{"compound": "beta-Ga2O3", "space_group": "C2/m", "system": "Be on Ga's site, on the Ga site with 4 O neighbours at a mean 1.84 Å, net spin 1 μB at charge 0 and 0 μB at charge -1", "method": "DD-r2SCAN", "remark": "the carrier changes its orbital on the way; such barriers missed their lab check, and real ones can be far lower", "classical barrier to electron trapping by the defect in charge state 0, from configuration-coordinate curves [eV]": 0.59, "Marcus activation energy for electron capture by the defect in charge state 0 [eV]": 0.51}
{"compound": "anatase TiO2", "space_group": "I41/amd", "system": "N on O's site, net spin 1 μB at charge +6 and 0 μB at charge +5, in a metastable form at charge +5", "method": "HISS", "remark": "it has rearranged away from the named sites; one charge is never the lowest (negative U); an unsure charge correction; the host also self-traps holes; such barriers missed their lab check, and real ones can be far lower", "height of the crossing point above the initial-state minimum in the configuration coordinate diagram, hole capture at q = +5 [eV]": 0.03, "Marcus barrier for hole capture in charge state +5 [eV]": 0.02}
{"compound": "beta-Si3N4", "system": "hydrogen–oxygen complex (H_i–O_N), N site type: 3 × Si at mean 1.73 Å, spin polarization 0 μB at q = +2 and 1 μB at q = +1", "method": "HSE06", "remark": "one charge is never the lowest (negative U); the pair isn't bound at some charges; the carrier changes its orbital on the way; such barriers missed their lab check, and real ones can be far lower", "height of the crossing point above the initial-state minimum in the configuration coordinate diagram, hole capture at q = +1 [eV]": 1.13}
{"compound": "ZrHfO4", "space_group": "Pc, monoclinic", "system": "germanium-on-hafnium substitution (Ge_Hf), spin magnetic moments of 1 and 0 μB in charge states +1 and 0, respectively", "method": "r2SCAN", "remark": "such barriers missed their lab check, and real ones can be far lower", "classical barrier to electron trapping by the defect in charge state +1, from configuration-coordinate curves [eV]": 1.78}
{"compound": "monoclinic HfO2", "space_group": "P21/c, monoclinic", "system": "fluorine–calcium complex (F_i–Ca_Hf), spin magnetic moments of 0 and 1 μB in charge states -1 and -2, respectively", "method": "HISS", "remark": "the same atoms are lower as another defect; a lower electronic state was found; it has rearranged away from the named sites; one charge is never the lowest (negative U); the host also self-traps holes; such barriers missed their lab check, and real ones can be far lower", "height of the crossing point above the initial-state minimum in the configuration coordinate diagram, hole capture at q = -2 [eV]": 0.00}
{"compound": "hexagonal La2O3", "space_group": "P-3m1, trigonal", "system": "native oxygen interstitial (O_i), total magnetic moment 0 μB for q = 0 and 1 μB for q = -1, metastable configuration at q = 0", "method": "HSE06", "remark": "a lower electronic state was found; one charge is never the lowest (negative U); one vibration describes it poorly; the host also self-traps holes; such barriers missed their lab check, and real ones can be far lower", "height of the crossing point above the initial-state minimum in the configuration coordinate diagram, hole capture at q = -1 [eV]": 0.14}
{"compound": "InP", "system": "rhodium-on-indium substitution (Rh_In), spin magnetic moments of 2 and 3 μB in charge states 0 and -1, respectively", "method": "DD-r2SCAN", "remark": "the spin is unsure; from an extrapolated curve; such barriers missed their lab check, and real ones can be far lower", "height of the crossing point above the initial-state minimum in the configuration coordinate diagram, hole capture at q = -1 [eV]": 0.68}
{"compound": "α-quartz SiO2", "system": "vacancy–carbon complex (V_O–C_Si), total magnetic moment 0 μB for q = 0 and 1 μB for q = -1, metastable configuration at q = -1", "method": "HISS", "remark": "from an extrapolated curve; such barriers missed their lab check, and real ones can be far lower", "classical barrier to electron trapping by the defect in charge state 0, from configuration-coordinate curves [eV]": 0.26, "Marcus activation energy for electron capture by the defect in charge state 0 [eV]": 0.24}
{"compound": "zinc-blende SiGe", "space_group": "F-43m, cubic", "system": "germanium divacancy (V_Ge–V_Ge), ordered alloy, total magnetic moment 1 μB for q = -1 and 0 μB for q = -2", "method": "HSE06", "remark": "the same atoms are lower as another defect; from an extrapolated curve; such barriers missed their lab check, and real ones can be far lower", "classical barrier to electron trapping by the defect in charge state -1, from configuration-coordinate curves [eV]": 0.04}
{"compound": "wurtzite AlN", "space_group": "P63mc", "system": "Cl on N's site, net spin 0 μB at charge 0 and 1 μB at charge -1", "method": "HSE06", "remark": "such barriers missed their lab check, and real ones can be far lower", "classical barrier to electron trapping by the defect in charge state 0, from configuration-coordinate curves [eV]": 0.09, "Marcus activation energy for electron capture by the defect in charge state 0 [eV]": 0.09}
{"compound": "4H-SiC", "system": "vacancy–boron complex (V_Si–B_C), h site of Si, k site of C, net magnetization 1 μB in the +2 charge state and 0 μB in the +1 charge state, +1 charge state in a metastable structure", "method": "DD-r2SCAN", "remark": "it has rearranged away from the named sites; a lower state was found; one charge is never the lowest (negative U); the same atoms are lower as another defect; from an extrapolated curve; such barriers missed their lab check, and real ones can be far lower", "classical barrier to electron trapping by the defect in charge state +2, from configuration-coordinate curves [eV]": 2.07}
{"compound": "theta-Al2O3", "system": "nitrogen-on-oxygen substitution (N_O), O site, CN = 3 (Al), d_avg = 1.83 Å, M = 1 μB (q = +2), 0 μB (q = +1), metastable at q = +1", "method": "HSE06", "remark": "such barriers missed their lab check, and real ones can be far lower", "classical barrier to electron trapping by the defect in charge state +2, from configuration-coordinate curves [eV]": 2.22, "Marcus activation energy for electron capture by the defect in charge state +2 [eV]": 1.18, "height of the crossing point above the initial-state minimum in the configuration coordinate diagram, hole capture at q = +1 [eV]": 0.02, "Marcus barrier for hole capture in charge state +1 [eV]": 0.01}